Simulation summary

crystal & case & method & remark & result \\
\hline
reaction Ti(CH3C(CH2)CH3)CpCl2* → TiCpCl2* + CH3C(CH2)CH3* on Al-terminated Al3Ti(110) & - & r2SCAN+rVV10//rev-vdW-DF2 & the same calculation in rev-vdW-DF2 missed its lab check; the barrier may be far too high, as the path may not begin at the reactant's lowest pose & E$_{TS}$ − E$_{IS}$, with the adsorbed reactant as initial state 0.22 eV \\
non-crystalline Si$_{3}$N$_{4}$ with 4.3 surface NH$_{2}$ and 4.3 surface NH per square nanometer & tricarbonyl(trimethylenemethane)ruthenium adsorbed on a full inhibitor layer of butanal (bound by butanal → C4H8O*; 0.9 per nm²), slab cell with a surface area of 1.16 nm² & transition-state theory on r2SCAN+rVV10 & not checked against measurements; one patch of a glass that a learned potential made; the slab has a lower form; with estimated vibrations & Arrhenius activation energy of molecular desorption at 250 °C 0.64 eV; log10 of the pre-exponential factor for molecular desorption in s⁻¹ at 250 °C 17.6; log10 of the molecular desorption rate constant in s⁻¹ at 150 °C 9.9; log10 of the molecular desorption rate constant in s⁻¹ at 250 °C 11.4; log10 of the molecular desorption rate constant in s⁻¹ at 350 °C 12.3 \\